Calculated properties

| Crystal | System | Theory | Remark | Result |
|---|---|---|---|---|
| amorphous InGaZnO4 of low density (5.24 g/cm³) | In atom (bonded to 6 O; 3.11 Å from the defect) at interstitial H (charge -1; as H on metal; nearest metals Zn at 1.6 Å, Zn at 1.7 Å, Ga at 3.0 Å, In at 3.1 Å and Zn at 3.1 Å) | r2SCAN | not checked against measurements; a learned potential made the glass; usually not the lowest form at this charge; includes a lasting rearrangement of the glass; without the cell's charged background, about 0.2 eV higher per unit of positive charge; with the core hole its sign may differ | initial-state In 1s core-level shift (CLS) from the mean In binding energy in the defect-free film -0.37 eV; change in the atom's initial-state In 1s binding energy on introducing the defect -0.14 eV |
| free-standing (110) slab of monoclinic (P21/c) HfO2 with 8 cation layers | H2O adsorbed on both faces, 3 per 38 Å² on each | r²SCAN+rVV10 | not checked against measurements | surface stress σs parallel to the 5.25 Å side of the cell (+ tensile, − compressive) 0.72 N/m; surface stress component perpendicular to the 5.25 Å axis (positive in tension) 0.17 N/m; magnitude of the shear component of the surface stress along the 5.25 Å axis 0.44 N/m |
| Si | vanadium interstitial, charge 0, spin 5/2, about Td symmetry, nucleus: Si with 4 Si at 2.36 Å, 6.09 Å from the atom with the most spin, mean of 24 alike | HSE06 | the ground state is unsure; the isotropic part lacks core polarization | ²⁹Si isotropic hyperfine coupling constant -2.08 MHz; ²⁹Si anisotropic HFCC A_aniso (A∥ = A_iso + 2A_aniso) -0.14 MHz |
| surface reaction HCOOH(ads) → CHOH(ads) + O(ads) on Ru(0001) precovered with 1.3 ethylcyclopentadienyl groups per nm² | supercell area of 1.59 nm² | RPBE//rev-vdW-DF2 | the clean surface's cell may differ in width | difference in gas-referenced transition-state energy between the covered and clean surfaces (covered − clean) 0.18 eV |
| transition state for diffusion of N into the stepped Mo(321) surface | N coverage 1.8 × 10¹⁴ cm⁻², lowest-energy adsorption site ↔ lowest-energy subsurface site no deeper than 2.15 Å | rev-vdW-DF2 | - | greatest distance moved by a host atom 0.50 Å; lattice distortion energy of the host 1.39 eV |
| amorphous SiO2 surface bearing 4.1 OH groups per nm² | MoO2Cl2 adsorbed on a full inhibitor layer of butanoic acid (bound by nPrCOOH + OH* → C4H7O2* + H2O; 3.4 per nm²), A = 1.45 nm², P = 10 Pa | transition-state theory on r²SCAN+rVV10 | not checked against measurements; one patch of a glass that a learned potential made; the slab has a lower form; with estimated vibrations | log10(equilibrium coverage) of the molecularly adsorbed species at 400 °C, as a fraction of sites and with reactions neglected -8.0 |